First-principles data

1. monoclinic HfO2, lithium dopant on a hafnium site, q = -3: r2SCAN (remark: rough, as an atom is too loosely held to be harmonic) stretching force constant between Li and O (the 7th nearest O) -0.9 eV/Å²